First-principles data

- NTiZr3 in Pm-3m: hybrid DFT (HSE06) Poisson's ratio (Hill) 0.252, polycrystalline P-wave velocity 6.577 km/s, v_t (polycrystal) 3.788 km/s, elastic Debye temperature θ_D 477.6 K